DFT results

Compound; Space group; Theory; Remark; Hole mass (harmonic mean over directions) [m_e]
tetragonal Sc₂GaAlN₄; I4̄, No. 82; AM05; -; 2.696
tetragonal Hf₂SnGeO₈; I4̄m2, No. 119; r2SCAN meta-GGA; doubtful; 1.594
monoclinic K₂AsBr₅; C2, No. 5; DFT-LDA; doubtful; 1.809
triclinic NiSe₆IBr; P1, No. 1; MS1; doubtful; 1.813